{"formula": "Pd2In", "sg": "Pnma", "xc": "r2SCAN+rVV10", "density of states within about 0.4 eV of the Fermi level [states/eV per atom]": 0.390}
{"formula": "hexagonal Y3Sc2Sb3", "sg": "P63/mcm", "case": "La at the Y position (La_Y), La doping level: 16.7%", "xc": "hybrid DFT (HSE06)", "density of states within about 0.4 eV of the Fermi level [states/eV per atom]": 0.628}
{"formula": "cubic perovskite BaMoO3", "sg": "Pm-3m", "xc": "HSEsol", "density of states within about 0.4 eV of the Fermi level [states/eV per atom]": 0.303}
{"formula": "trigonal La2Ag2SiSn", "sg": "P3m1", "case": "neutral N interstitial (N_i), 24 atoms/cell", "xc": "TM", "density of states within about 0.4 eV of the Fermi level [states/eV per atom]": 0.356}
{"formula": "Ti5InBi2", "sg": "C2/c", "case": "neutral In-on-Bi antisite, 32-atom cell", "xc": "DFT-PBEsol", "density of states within about 0.4 eV of the Fermi level [states/eV per atom]": 1.054}
{"formula": "tetragonal Be12Au", "sg": "I4/mmm", "xc": "optB88-vdW", "density of states within about 0.4 eV of the Fermi level [states/eV per atom]": 0.233}
{"formula": "rhombohedral La8Ge3Se5", "sg": "R-3m", "case": "neutral Se vacancy (V_Se) (site 3 of 3), 32 atoms/cell", "xc": "MS1", "density of states within about 0.4 eV of the Fermi level [states/eV per atom]": 0.398}
{"formula": "tetragonal Pt9AgCu2", "sg": "P4/mmm", "xc": "DFT (r2SCAN)", "density of states within about 0.4 eV of the Fermi level [states/eV per atom]": 0.793}